DFT (r2SCAN) run on potassium orthosilicate (K₄SiO₄) [P2₁/c] finished: electronic permittivity = 2.49, ionic permittivity = 4.65, refractive index = 1.58, birefringence = 0.008, reflectance below the gap = 0.050, electronic polarisability = 12.5 Å³ per formula unit